Simulation summary

1. hexagonal Ga2AlN2Sb (P63mc), at p = 1 GPa: EV93 computed bandgap energy 0.00 eV
2. tetragonal zinc rhodium silicide (ZnRhSi2) (P4/nmm): GGA-PBEsol ΔEf -0.36 eV atom⁻¹
3. Cu3Ag (P63/mmc): MACE-MPA-0 (machine-learned potential) isotropic shear modulus μ (Hill approximation) 32.87 GPa, aggregate Young's modulus Y (VRH) 90.01 GPa, C11 161.4 GPa, C12 106.6 GPa, C13 75.99 GPa, C33 193.6 GPa
4. cubic intermetallic LiNbFeSn (F-43m): GGA-PBEsol C44 85.10 GPa, Poisson's ratio (Voigt–Reuss–Hill average) 0.280, polycrystalline longitudinal sound velocity 5.736 km/s, transverse elastic wave velocity in the polycrystal 3.171 km/s, Debye temperature from elastic wave velocities 435.1 K